Simulation summary

Compound & Symmetry & System & Theory & Result \\
\hline
CdZnS2 & R3m & - & MACE-MPA-0 (machine-learned potential) & lowest ω$_{opt}$(Γ) (< 0 if imaginary) 55.54 1/cm \\
BAlAsBi & R3m & - & PET-OMat-S (machine-learned potential) & lowest ω$_{opt}$(Γ) (< 0 if imaginary) 65.87 1/cm \\
ordered W$_{0.5}$Mo$_{0.5}$S$_{2}$ & No. 187 & - & optB88-vdW & lowest ω$_{opt}$(Γ) (< 0 if imaginary) 28.24 1/cm \\
AlAs$_{6}$Ga$_{4}$In & No. 8 & (001) biaxial strain, ε = +3.6% & MACE-MPA-0 (machine-learned potential) & lowest ω$_{opt}$(Γ) (< 0 if imaginary) 55.01 1/cm \\
tellurium & No. 152 & - & rSCAN & lowest ω$_{opt}$(Γ) (< 0 if imaginary) 82.56 1/cm \\
Cd$_{2}$In$_{3}$O$_{8}$Sc & No. 166 & - & MACE-MPA-0 (machine-learned potential) & lowest ω$_{opt}$(Γ) (< 0 if imaginary) 84.47 1/cm \\
TiBiSc2O6 & R3 & - & CHGNet 0.3.0 (machine-learned potential) & lowest ω$_{opt}$(Γ) (< 0 if imaginary) 92.77 1/cm \\
LiNa$_{5}$S$_{6}$ & No. 38 & - & PBE & lowest ω$_{opt}$(Γ) (< 0 if imaginary) -71.94 1/cm; ε$_{∞}$ (isotropic average) 3.871 \\
Co$_{2}$Fe$_{3}$Ni & No. 65 & - & PET-OMat-S (machine-learned potential) & lowest ω$_{opt}$(Γ) (< 0 if imaginary) 106.9 1/cm \\
Si5C3 & P-43m & +1.5% biaxial strain in the (001) plane & Tersoff (force field) & lowest ω$_{opt}$(Γ) (< 0 if imaginary) 291.6 1/cm \\
CrS$_{4}$V & No. 65 & - & PET-OMat-S (machine-learned potential) & lowest ω$_{opt}$(Γ) (< 0 if imaginary) 34.98 1/cm \\
As$_{2}$Nb$_{3}$Si$_{4}$ & No. 21 & - & PET-OMat-S (machine-learned potential) & lowest ω$_{opt}$(Γ) (< 0 if imaginary) 119.2 1/cm \\
HfTi2V2N5 & R-3m & - & PET-OMat-S (machine-learned potential) & lowest ω$_{opt}$(Γ) (< 0 if imaginary) 95.07 1/cm \\
MoSe2 & - & sheet & PBEsol & lowest ω$_{opt}$(Γ) (< 0 if imaginary) 168.0 1/cm \\
spinel cobalt(II,III) oxide & - & (001) biaxial strain, ε = +1.5% & CHGNet 0.3.0 (machine-learned potential) & lowest ω$_{opt}$(Γ) (< 0 if imaginary) 126.2 1/cm \\
Si$_{5}$Sn & No. 44 & - & GFN1-xTB (tight binding) & lowest ω$_{opt}$(Γ) (< 0 if imaginary) 73.41 1/cm \\
In4PSb3 & Pmm2 & - & PBE & lowest ω$_{opt}$(Γ) (< 0 if imaginary) 39.43 1/cm \\
PtPdNi2Ge4 & Pm & - & SevenNet-0 (machine-learned potential) & lowest ω$_{opt}$(Γ) (< 0 if imaginary) 58.41 1/cm \\
B$_{6}$Fe$_{3}$MnNi$_{2}$ & No. 38 & - & MACE-MPA-0 (machine-learned potential) & lowest ω$_{opt}$(Γ) (< 0 if imaginary) 150.0 1/cm \\
yttrium hexaboride & No. 221 & - & CHGNet 0.3.0 (machine-learned potential) & lowest ω$_{opt}$(Γ) (< 0 if imaginary) -146.4 1/cm \\
ordered AlAs$_{0.5}$Sb$_{0.5}$ & No. 115 & - & LAK & lowest ω$_{opt}$(Γ) (< 0 if imaginary) 94.02 1/cm \\
Au$_{2}$S$_{3}$Sn & No. 44 & - & PET-MAD-S 1.6 (machine-learned potential) & lowest ω$_{opt}$(Γ) (< 0 if imaginary) 31.36 1/cm \\
hcp Nb & P63/mmc & - & SevenNet-l3i5 (machine-learned potential) & lowest ω$_{opt}$(Γ) (< 0 if imaginary) 62.62 1/cm \\
CuNi$_{2}$Sn & No. 187 & - & PBE & lowest ω$_{opt}$(Γ) (< 0 if imaginary) 132.1 1/cm \\
ordered Ge$_{1.5}$Si$_{1.5}$Sb$_{4}$ & No. 6 & - & PET-OMat-S (machine-learned potential) & lowest ω$_{opt}$(Γ) (< 0 if imaginary) -39.17 1/cm \\
MoO$_{6}$Te & No. 99 & - & SevenNet-l3i5 (machine-learned potential) & lowest ω$_{opt}$(Γ) (< 0 if imaginary) -119.3 1/cm \\
La$_{2}$LuO$_{6}$Y & No. 156 & - & MACE-MPA-0 (machine-learned potential) & lowest ω$_{opt}$(Γ) (< 0 if imaginary) 52.82 1/cm \\
Ga3PSb2 & Imm2 & -1.2% biaxial strain in the (010) plane & r2SCAN & lowest ω$_{opt}$(Γ) (< 0 if imaginary) 73.93 1/cm \\
ordered Sn$_{0.5}$Ge$_{0.25}$Si$_{0.25}$ & No. 25 & - & PET-MAD-S 1.6 (machine-learned potential) & lowest ω$_{opt}$(Γ) (< 0 if imaginary) 66.17 1/cm \\
hexagonal sodium antimonide & No. 194 & (0001) biaxial strain, ε = +1.5% & r2SCAN & lowest ω$_{opt}$(Γ) (< 0 if imaginary) 46.33 1/cm \\
Al$_{3}$In$_{2}$NP$_{4}$ & No. 160 & - & GFN1-xTB (tight binding) & lowest ω$_{opt}$(Γ) (< 0 if imaginary) 35.74 1/cm \\
Cd$_{4}$HgS$_{2}$Te$_{3}$ & No. 8 & - & MACE-MPA-0 (machine-learned potential) & lowest ω$_{opt}$(Γ) (< 0 if imaginary) 19.37 1/cm \\